formula; functional; remark; result
the reaction SiI3CH2CHCH2* → SiI2CH2CHCH2* + I* on Si-terminated CoSi2(111); rev-vdW-DF2; this method missed its lab check; "energy barrier for the surface reaction from the adsorbed initial state 0.49 eV; energy of the activated complex relative to the reactant in the gas phase -0.45 eV"
Rh(CF3C(O)CC(CF3)O)(CO)2* → Rh(CO)2* + CF3C(O)CC(CF3)O* on Rh(111); RPBE//rev-vdW-DF2; the barrier may be far too high, as the path may not begin at the reactant's lowest pose; energy barrier for the surface reaction from the adsorbed initial state 0.39 eV